* Ge2 Mn6 Y1 [I4/mmm, no. 139]: r²SCAN+rVV10 net moment 0.82 μB per atom
* Ra3Fe4O8Cl2 [C2/m]: r²SCAN net moment 0.00 μB per atom
* Br15 La2 Tl3 [R32, no. 155]: r²SCAN+rVV10 net moment 0.00 μB per atom
* F4 Ir1 O1 [C2/c, no. 15]: r²SCAN+rVV10 net moment 0.00 μB per atom